Si: silicon with 2 B added and 3 Si removed, structure 28ece3 was studied in PBEsol, where its total energy change from the initial state equals 0.29 eV.